Calculated properties

Compound & Theory & Mean Bader charge of Ir [e] & Mean Bader charge of Rh [e] \\
\hline
compositionally disordered face-centered cubic Ir0.25Rh0.75 & r²SCAN & -0.11 & 0.04 \\